First-principles data

ωB97M-V//r2SCAN+rVV10 run on adsorbed TaCl5 on a fluorinated monoclinic HfO2 (-111) surface carrying 18.3 F atoms per nm², molecular adsorption, coverage 0.76 nm⁻² (remark: not checked against measurements; partly dissociated, with a bond stretched by over 18%; the surface is metastable, as it has a lower form; a bond of the surface opens) finished: adsorption energy, defined as E(adsorbate/surface) − E(surface) − E(free adsorbate) = -1.36 eV